Calculated properties

Compound, Case, Functional, Remark, Net Ru growth per cycle (400 °C) [atoms/nm²]
"thermal AB cycle for Ru ALD on Ru(0001) (A: Ru(C6H6)(tmm), B: CH3CH(CH3)OH)", "doses: 10 Pa for 2 s then 100 Pa for 10 s, with 5 s purges, tmm: trimethylenemethane", a mean-field microkinetic model on RPBE//rev-vdW-DF2 (worse than guessing on published processes), "this model missed its lab check; the model has no sink for the precursor's carbon, so any that stays limits growth; no growth of Ru, with solid C favoured; that may be false, as this functional puts deposition too far uphill", 0.00